Calculated properties

We ran r2SCAN on ScTlTe2O8 (#164) (remark: doubtful) and found that its hole mass (harmonic mean over directions) is 2.342 m_e. We ran r2SCAN on orthorhombic-I hafnium oxide (#61) (+1.5% shear strain between [001] and [010]) and found that its hole mass (harmonic mean over directions) is 2.131 m_e, its energy relative to the unstrained cell is 1.101 meV/atom and its shear stress is 2.152 GPa. We ran AM05 on KAuCdS2 (#13) and found that its hole mass (harmonic mean over directions) is 0.939 m_e. When Zn8SeTe7 (Pmm2) is calculated with r2SCAN, the hole mass (harmonic mean over directions) is 0.231 m_e, the shear modulus (Hill average) is 25.67 GPa, the Young's modulus (Hill average) is 66.01 GPa, the Poisson's ratio (Hill average) is 0.285 and the longitudinal speed of sound in a polycrystal is 3.914 km/s. When C7H7NO2Se4 (#14) (on the lattice of C7H7NO2S4) is calculated with rMS-RPBEl, the hole mass (harmonic mean over directions) is 2.616 m_e. When Y2GeCl2 (#166) is calculated with r2SCAN+D3(BJ), the hole mass (harmonic mean over directions) is 0.542 m_e. When C7Br9N (#43) is calculated with r2SCAN+D4 (remark: doubtful), the hole mass (harmonic mean over directions) is 5.156 m_e. We ran HSE06 on Rb2CsNbO4 (#121) (remark: doubtful) and found that its hole mass (harmonic mean over directions) is 3.140 m_e. When changchengite (IrBiS) is calculated with TASK, the hole mass (harmonic mean over directions) is 0.397 m_e. When lithium hexafluoroplumbate (Li2PbF6) (#146) is calculated with HSEsol (remark: doubtful), the hole mass (harmonic mean over directions) is 4.517 m_e. We ran LDA on Ca5BiPO2 (Cm) and found that its hole mass (harmonic mean over directions) is 0.547 m_e. We ran r2SCAN+D4 on Cs2UO2Cl4 (C2/m) (+2.25% biaxial strain in the (001) plane, other dimensions held) (remark: doubtful) and found that its hole mass (harmonic mean over directions) is 5.927 m_e. We ran v2-sregTM on CaPb2O5 (#15) (remark: doubtful) and found that its hole mass (harmonic mean over directions) is 1.518 m_e. When C10H6F6N2O2 (#2) (at 2 GPa) is calculated with r2SCAN+D3(BJ), the hole mass (harmonic mean over directions) is 3.323 m_e. When RuAsS (#4) is calculated with GLLB-SC, the hole mass (harmonic mean over directions) is 1.085 m_e. When strontium orthostannate (Sr2SnO4) (#138) (+1.2% biaxial strain in the (001) plane) is calculated with PBEsol, the hole mass (harmonic mean over directions) is 8.872 m_e, the energy relative to the unstrained cell is 2.098 meV/atom and the mean in-plane stress, positive in tension is 2.030 GPa.